First-principles data

RuO4 adsorbed on a full inhibitor layer of hexafluoroacetylacetone (enol) (bound by Hhfac → C5HO2F6* + ½ H2; 2.5 per nm²) on pristine Ru(0001) (1.57 nm² cell) was studied in optB88-vdW//r²SCAN+rVV10 (remark: not checked against measurements; it binds more strongly between the inhibitors), where its molecular adsorption energy (negative if bound) equals -0.38 eV.

RuO4 adsorbed on a full inhibitor layer of trimethoxy(propyl)silane (bound by Si(nPr)(OMe)3 + H* → SiC5H13O2* + CH4O; 2.8 per nm²) on amorphous SiO₂ surface bearing 4.1 OH groups per nm² (1.45 nm² cell) was studied in HSE06-D3(BJ)//r²SCAN+rVV10 (remark: not checked against measurements; one patch of a glass that a learned potential made; the slab has a lower form), where its molecular adsorption energy (negative if bound) equals -0.38 eV.

Within optB88-vdW//r²SCAN+rVV10, methoxo(methyl)bis(methylcyclopentadienyl)hafnium adsorbed on a full inhibitor layer of acetylacetone (enol) (bound by Hacac → C5H7O2* + ½ H2; 2.7 per nm²) on pristine W(110) (1.48 nm² cell) (remark: not checked against measurements) is found to have a molecular adsorption energy (negative if bound) of -0.98 eV.

Within optB88-vdW//r²SCAN+rVV10, hexafluoroacetylacetone (enol) adsorbed on amorphous Si3N4 with 4.3 NH2 and 4.3 NH per nm² (1.16 nm² cell) (remark: not checked against measurements; one patch of a glass that a learned potential made; the slab has a lower form) is found to have a molecular adsorption energy (negative if bound) of -0.96 eV.

Within r²SCAN+rVV10, MoOF4 adsorbed on a full inhibitor layer of aniline (bound by aniline + OH* → C6H6N* + H2O; 4.5 per nm²) on amorphous Al₂O₃ surface bearing 7.2 OH groups per nm² (1.11 nm² cell) (remark: not checked against measurements; one patch of a glass that a learned potential made; the slab has a lower form) is found to have a molecular adsorption energy (negative if bound) of -0.47 eV.